Simulation summary

According to r²SCAN+rVV10, the Cs₂HgCl₄ (111) surface (No. 62) has a surface energy of 0.22 J/m2. According to r²SCAN+rVV10, AgCuMgSiTe₃Se (No. 1) has a shear modulus of 18 GPa and a Young's modulus of 48 GPa. According to r²SCAN, the Ni₁₃Pd₃B (112̄0) surface (No. 166) has a surface energy of 2.17 J/m2. According to r²SCAN, Be₇H₁₂F₂ (No. 145) has a volume of 8.3 Å³/atom. At the r²SCAN level, TaPt₅ (No. 65) (no spin) shows a density of 20.58 g/cm³, a cohesive energy of 6.63 eV/atom and a states at Fermi level of 0.679 per eV per atom. According to r²SCAN, Ba4Zn4Ge19 (R3c) has a volume of 23.1 Å³/atom. At the r²SCAN level, Mg6Cu7 (R-3m) shows a volume of 15.1 Å³/atom. According to r²SCAN, NaVN₂ (No. 146) has a density of 2.68 g/cm³, an energy above competing phases of 49 meV/atom and a cohesive energy of 4.70 eV/atom.